Computed values

amorphous HfAl2O5, one triplet O2 molecule, at one cell's lowest site, centred 0.89 Å from the nearest atom of the undisturbed glass, closest contact O to Hf 2.43 Å
functional: rev-vdW-DF2 on r2SCAN+rVV10 geometries
remark: not checked against measurements; a learned potential made the glass; bonds of the glass change; the search can miss sites where the gas takes an electron or reacts
dissolution energy (referenced to the free gas, negative if favorable): 0.70 eV

TaTiN$_{2}$ (space group I4$_{1}$/amd, #141), niobium in an interstitial position, ordered alloy
functional: PBEsol on r2SCAN geometries
remark: not checked against measurements; it pushes an atom of Ti off its site
dissolution energy of Nb, referenced to bulk Nb: 8.60 eV

BN, recoiling B atom, hexagonal BN structure, bonded to 3 N, 192-atom cell at 0 K, at r2SCAN+rVV10's lattice, kicked along [0.37 -1 0.63 0.62], 58° from pointing at a bonded neighbour, on a line that passes 0.6 Å from the N atom 4.1 Å ahead
functional: r2SCAN molecular dynamics
remark: not checked against measurements; from the kinematics of one head-on collision with a free atom
minimum hydrogen ion kinetic energy to reach the recoil threshold for any stable defect: 120 eV
minimum helium ion kinetic energy to reach the recoil threshold for any stable defect: 47.4 eV
minimum boron ion kinetic energy to reach the recoil threshold for any stable defect: 37.4 eV
minimum fluorine ion kinetic energy to reach the recoil threshold for any stable defect: 40.5 eV
minimum argon ion kinetic energy to reach the recoil threshold for any stable defect: 55.8 eV
minimum arsenic ion kinetic energy to reach the recoil threshold for any stable defect: 84.9 eV

amorphous In-Ga-Zn oxide (In:Ga:Zn = 4:1:1), O atom (bonded to 1 In and 2 Ga at 1.84 to 2.08 Å), defect-free, quenched sample 5
functional: HSE06 on r2SCAN geometries
remark: such values missed their lab check; a learned potential made the glass
¹⁷O quadrupole coupling constant (C_Q): 4.74 MHz

a-In-Ga-O (cation ratio In:Ga = 2:1), O atom (bonded to 3 In and 1 Ga; 2.56 Å from the defect) at an O vacancy holding two H (charge +2; as one H on metal and a hydroxyl; the missing O was bonded to 4 In; nearest metals In at 2.1 Å, In at 2.2 Å, In at 2.5 Å, In at 2.6 Å and Ga at 3.6 Å)
functional: r2SCAN
remark: such values missed their lab check; a learned potential made the glass; the sign means little, as η is near 1
¹⁷O quadrupole coupling constant (C_Q): 1.93 MHz
asymmetry parameter η of the electric field gradient tensor: 0.94

rhombohedral LaAlO3 (space group R-3c), W on La's site
functional: HSE06
nearest-neighbour distance d$_{NN}$ of W (neighbour: O), charge +3: 1.72 Å
W dopant offset from the lattice site at q = +3: 0.64 Å
nearest-neighbour distance d$_{NN}$ of W (neighbour: O), charge +1: 1.99 Å
W dopant offset from the lattice site at q = +1: 0.88 Å
nearest-neighbour distance d$_{NN}$ of W (neighbour: O), charge 0: 2.04 Å
W dopant offset from the lattice site at q = 0: 0.93 Å

the gas-phase protolysis MoI4 + H2O2 → Mo(OOH)I3 + HI
functional: transition-state theory with Eckart tunneling on r2SCAN-D4//ωB97X-D3(BJ)
remark: the same calculation in ωB97M-V missed its lab check on rates
log10 rate constant (cm3 molecule-1 s-1, 100 °C, high-P limit): -16.8
log10 rate constant (cm3 molecule-1 s-1, 200 °C, high-P limit): -16.2
log10 rate constant (cm3 molecule-1 s-1, 300 °C, high-P limit): -15.8
log10 rate constant (cm3 molecule-1 s-1, 400 °C, high-P limit): -15.4

GaN, complex formed by gallium-site manganese and gallium-site tin, total spin moment of 4 μB in the +1 charge state and 5 μB in the 0 charge state
functional: DD-r2SCAN
transition level ε(+1/0) measured from the VBM: 1.37 eV
transition level ε(+1/0) measured down from the CBM: 2.32 eV

gaseous GaH(NMe3), name: hydrido(trimethylamine)gallium
functional: G0W0@ωB97X-D3(BJ)//ωB97X-D3(BJ)
ionization energy of occupied level 1, counted from the highest, degenerate levels grouped: 7.0 eV

aqueous-phase [Bi(C$_{10}$H$_{12}$N$_{2}$O$_{8}$)(H$_{2}$O)$_{2}$]−, dodecahedral, singlet, ligand bound by 2 amine N and 4 carboxyl O; ligand, in any protonation state: ethylenediaminetetraacetate
functional: B3LYP-D4/C-PCM with no outer waters
d(O–H) of the most positively charged hydrogen: 0.971 Å
vibrational ZPE: 743.3 kJ/mol
CN_Bi: 8

MgO (space group Fm-3m), Ti on Mg's site next to a vacancy of Mg, in its lowest form at each charge
functional: DD-r2SCAN
remark: not checked against measurements
ΔV$_{rel}$ (q = -2, E$_{F}$ = E$_{V}$): 8.2 Å³
relaxation volume in charge state -2 with the Fermi level at the conduction band minimum: -12.5 Å³

InP, gold in an interstitial position, net charge +1 per defect, number density 1 x 10^20/cm^3, scattering by free charge carriers excluded
functional: PBEsol (partly with r2SCAN force constants) + T-matrix and Boltzmann transport
remark: the same calculation in r2SCAN missed its lab check on dopants that give free carriers; the defect's scattering is probably a little low; rough, as an atom is too loosely held to be harmonic
mode-averaged phonon-defect scattering rate at 0.5 THz with only the interatomic force constants (IFCs) perturbed: 0.067 ns⁻¹
mode-averaged phonon-defect scattering rate at 1 THz with only the interatomic force constants (IFCs) perturbed: 3.7 ns⁻¹
mode-averaged phonon-defect scattering rate at 1.5 THz with only the interatomic force constants (IFCs) perturbed: 90 ns⁻¹
mode-averaged phonon-defect scattering rate at 2 THz with only the interatomic force constants (IFCs) perturbed: 68 ns⁻¹
mode-averaged phonon-defect scattering rate at 3 THz with only the interatomic force constants (IFCs) perturbed: 130 ns⁻¹

amorphous oxide with a metal composition of In:Ga:Zn = 1:2:1, Ga atom (bonded to 5 O; to 4 O without the defect; 2.26 Å from the defect) at interstitial H (charge -1; as a hydroxyl; nearest metals Ga at 2.3 Å, Ga at 2.3 Å, Zn at 2.8 Å, Zn at 3.0 Å and In at 3.0 Å)
functional: HSE06 on r2SCAN geometries
remark: such values missed their lab check; a learned potential made the glass; metals trap two of the electrons, and in HSE06 such forms are almost never as stable as charge +1; includes a lasting rearrangement of the glass
⁷¹Ga quadrupolar coupling constant C_Q: -13.6 MHz

OH-terminated m-HfO$_{2}$($\bar{1}$11) (terminal OH: 2.3 nm⁻², bridging OH: 2.3 nm⁻²), surface O atom (bonded to 3 Hf, and to Hf of the adsorbate; 1.3 Å below the adsorbate-free surface's top heavy atom) beside the adsorbed product of the step O-Hf(NMe2)3* + O → O-Hf(NMe2)2(NMeCH2)* + OH (earlier: Hf(NMe2)4 binds at O-H and loses NMe2 as HNMe2), adsorption density 0.76 nm⁻²
functional: PBEsol ΔSCF on r2SCAN+rVV10 geometries
remark: its lab check passed, but had no case like this; the product may have lower forms
E$_{B}$(O 1s) (adsorbate-free surface E$_{vac}$ = 0, calibrated to one experimental line): 535.22 eV
O 1s BE shift from the substrate signal: -0.13 eV

diamond(100)-(2×1), with one H on each dimer atom, after replacing 15.8 H per nm² by Br, removal of one surface atom as CBr4(g), simulation cell with a 1.01 nm² cross-section parallel to the surface
functional: r2SCAN+rVV10
remark: not checked against measurements; a rebuilt layer, which a real surface needn't reach; an upper bound
removal energy at the easiest site found, with any ligands taken from the surface: 2.42 eV

second transition state in the aqueous cleavage of the Si-H bond of Si-H on the dimer of a nine-atom cage cut from Si(100) and capped with H (a cluster model of silicon) by water (helped by NH3), 3 further explicit waters, etchant at 1 mol/L, associative path; at this point: Si-H breaks and 2 H transfers
functional: ωB97M-V/SMD//B3LYP-D4
Wiberg index of the scissile Si–H bond to the leaving group: 0.12
q$_{IAO}$(central Si): 0.56 e
net atomic charge of the leaving H from IAO population analysis: -0.41 e

SiHCl$_{2}$ surface species on the mixed Co–Si termination of CoSi(100) with cyclopentadienyl (Cp) preadsorbed at an areal density of 1.9 nm⁻², 1.56 nm² of surface per periodic cell
functional: rev-vdW-DF2
smallest bond length between Si of the adsorbate and Co of the surface: 2.24 Å
minimum Si-Si bond length between adsorbate and surface: 2.66 Å
smallest bond length between H of the adsorbate and Co of the surface: 1.59 Å
d$_{max}$(Cl-Si) within the adsorbate: 2.14 Å
adsorbate Si–H bond length: 1.75 Å

amorphous In-Ga-Zn oxide (In:Ga:Zn = 1:4:1), Ga atom (bonded to 4 O; 3.24 Å from the defect) at interstitial H (charge -1; as a hydroxyl; nearest metals Ga at 2.5 Å, In at 2.7 Å, In at 2.8 Å, In at 3.2 Å and Ga at 3.2 Å)
functional: r2SCAN
remark: not checked against measurements; a learned potential made the glass; metals trap two of the electrons, and in HSE06 such forms are almost never as stable as charge +1; without the cell's charged background, about 0.2 eV higher per unit of positive charge; with the core hole its sign may differ
initial-state gallium 1s core-electron binding energy minus its mean value in the film without defects: -0.14 eV
initial-state Ga 1s core-level binding energy shift relative to the same atom in the defect-free structure: -0.02 eV

reaction of GaF$_{2}$(H$_{2}$O)–OGa(OH)$_{2}$(H$_{2}$O) (model compound for Ga$_{2}$O$_{3}$) with HF and the H$_{3}$O⁺ ion that cleaves the Ga–O linkage in water, +3 explicit H2O, 1 M etchant in already associated form, alternative to the lowest route found, entering ligand binds the metal first
functional: LC-ωPBE-D3(BJ)/SMD//B3LYP-D4
remark: this method missed its lab check; the metal has fewer neighbors than in many solids, so may react far more easily than its film; the metal may hold too few waters; ωB97M-V's barriers on metals are below measured ones; forms with a further bridge, which can be much lower, were left out
ΔG‡(25 °C, largest rise from reactants or any earlier minimum): 44.9 kJ/mol

HfZrO4 (space group Cmmm), interstitial Ag
functional: HSE06
remark: a lower state may be missing; the carriers may be the host's own; this method missed its lab check on levels
0–0 transition energy for electron capture starting from charge state +2: 3.85 eV
Franck-Condon shift d$_{FC}$ for capture of an electron by a center of charge +2: 1.24 eV
average vibrational quantum for electron capture by a centre of charge +2: 63 meV
classical electron capture barrier ΔE$_{b}$ (initial charge +2): 1.38 eV
E$_{em}$ (radiative e⁻ capture, initial charge +2): 2.61 eV
300 K emission peak width (FWHM) for capture of a CBM electron by the +2 charge state: 0.72 eV

Al3Ta (space group I4/mmm), Ta on Al's site paired with interstitial Al, lowest such form found, D022 structure
functional: RPBE + dilute-defect thermodynamics with r2SCAN vibrations
remark: not checked against measurements
log10 of the equilibrium defect concentration per lattice site at 400 °C in the stoichiometric crystal: -34.0
log10 c$_{eq}$ (per lattice site) at 400 °C, Al-rich by 0.2 at.%: -39.5
log10 c$_{eq}$ (per lattice site) at 400 °C, Ta-rich by 0.2 at.%: -29.8

a free-standing (101) film of 6 cation layers cut from tetragonal (P42/nmc) Hf0.5Zr0.5O2, indexed on a 3.6 × 3.6 × 5.2 Å cell, Hf and Zr in alternate planes, with 2 H2O taken up on each face, doped with 2 Y for Hf and 1 O vacancy per 45 Å² cell, dopants in the middle layers
functional: r2SCAN+rVV10
remark: not checked against measurements
mean Y ECoN: 7.3
mean distance from Y to its bonded neighbours: 2.323 Å
average Bader charge of Y: 2.26 e
distance between the two closest Y atoms: 3.56 Å
shortest Y–V_O distance: 3.97 Å
average change in host bond vectors far from the dopant sites: 0.11 Å

the reaction CH3CNH* → CH2CNH* + H* on Pt(111)
functional: rev-vdW-DF2
d(C–H) at the transition state for the bond being cleaved: 1.71 Å
transition-state imaginary-mode wavenumber with immobile slab atoms, sign dropped: 648 cm⁻¹
net charge on the adsorbate at the saddle point (Bader partitioning): -0.09 e
ZPE difference between transition state and initial state: -0.18 eV

cleavage of Al(C$_{2}$H$_{5}$)$_{3}$Cl* into Al(C$_{2}$H$_{5}$)$_{3}$* + Cl* on a D0₂₃ ZrAl$_{3}$(110) slab terminated by Al
functional: r2SCAN+rVV10//rev-vdW-DF2
remark: this method puts whole depositions too far uphill
energy change of the surface reaction, each species adsorbed on its own: -0.58 eV

Rh(CH$_{2}$CHCH$_{2}$)(CO)$_{2}$* → Rh(CH$_{2}$CCH$_{2}$)(CO)$_{2}$* + H* (MnP-type RhSi(011), b < a < c, Si-terminated, precovered with 12.6 Si nm⁻²), 1.58 nm² of surface per periodic cell
functional: r2SCAN+rVV10//rev-vdW-DF2
remark: the same calculation in rev-vdW-DF2 missed its lab check on clean surfaces' barriers; the barrier may be too high, as the path starts above the reactants' lowest state; the search may have missed a lower arrangement of the layer
saddle-point energy with respect to the gaseous reactant: -0.13 eV
difference in gas-referenced transition-state energy between the covered and clean surfaces (covered − clean): 1.06 eV

clean Cu(111), reaction Et* + H* → C2H6 (ligand's removal by adsorbed hydrogen; following C2H6 → Et* + H*), cell cross-section 0.88 nm² parallel to the surface
functional: r2SCAN+rVV10
zero-point correction to the activation barrier: -0.01 eV
ΔZPE of reaction (to separated products): 0.15 eV

4H-SiC, complex formed by silicon-site aluminum and silicon-site vanadium, 4H polytype, charge -1, spin 1/2, on the hexagonal site of Si and the quasi-cubic site of Si, about Cs symmetry, nucleus: C with 3 Si at 1.87 Å and 1 V at 1.97 Å, 1.97 Å from the atom with the most spin, mean of 2 alike
functional: HSE06
¹³C Fermi contact term a: -17.8 MHz
dipolar ¹³C hyperfine coupling constant T (A∥ = a$_{iso}$ + 2T): 0.94 MHz
∫(ρ↑ − ρ↓) dV over the atom's Voronoi cell: -0.014 electrons
local s-channel spin population (PAW-sphere projection): -0.003 electrons
net p-electron spin within the atom's projector augmented-wave sphere: -0.018 electrons

bare WC(0001), ending in W, ordered monolayer of the thiol C8H18S (R-SH → RS* + ½ H2, R = octyl), coverage 3.9 molecules nm⁻², 2 per surface cell
functional: optB88-vdW on rev-vdW-DF2 geometries
remark: not checked against measurements; noisy by about 0.05 eV
surface work function prior to functionalisation: 5.10 eV

amorphous In-Zn oxide (In:Zn = 1:3), Zn atom (neighbours O at 1.95, 2.02 and 2.15 Å; H at 1.63 Å; nearest metal Zn at 3.09 Å; 1.63 Å from the defect) at two interstitial H from a split H2 (charge 0; as one H on metal and a hydroxyl; the metals nearest to either H are Zn at 1.6 Å, Zn at 1.7 Å, Zn at 2.5 Å, Zn at 2.5 Å and In at 2.7 Å)
functional: LAK ΔSCF on r2SCAN geometries
remark: not checked against measurements; a learned potential made the glass; includes a lasting rearrangement of the glass
core-electron binding energy shift ΔCEBE of Zn 2p from the Zn mean in the defect-free film: 0.23 eV

GaAl3P4 (space group P-43m), Pd on Al's site, an ordered alloy
functional: r2SCAN with HSE06 band edges
remark: a charge may not be stable
maximum stable charge state: 2 e

interstitial hydrogen near the GeO$_{2}$/Ge(001) heterointerface, position 1.9 Å into a-GeO$_{2}$ from interface 2, 1 O nearest neighbours at charge +1, 1 Ge nearest neighbours at charge -1, E$_{F}$ at the top of the Ge valence band, chemical potential set by H$_{2}$ molecules
functional: HISS
remark: one site in one model; not checked against measurements
E$_{form}$(q = +1): -0.37 eV

Ru (space group Fm$\bar{3}$m, #225), compressive loading in the [111] direction, uniaxial stress state
functional: r2SCAN
remark: not checked against measurements; in r2SCAN an instability sets in before the peak
ideal compressive strength (first maximum of the true stress): 97.7 GPa
engineering compression strain ε$_{peak}$ corresponding to the peak stress: 14 %
ratio of theoretical strength to Young's modulus (σ$_{th}$/E): 0.160